First-principles data

## MoP(10-11) on top of As2Se3(010)
r2SCAN+rVV10 results
remark: this method failed a lab check: work of separation
work of separation (WoS): 1.20 J/m^2